Formula; Symmetry; Functional; Mixing enthalpy with respect to P21/c HfO2 and P21/c ZrO2 [meV/atom]
ordered Hf0.25Zr0.75O2; P1; GGA-PBE; 0.616